DFT results

Crystal, Space group, System, Theory, E_f [eV atom⁻¹]
monoclinic Rb2GeBr3Cl2I, Cm, Cm order with 50% unlike pairs, PBEsol, -1.3
Hf5CoZn4, P4/mmm, -, PBEsol, -0.2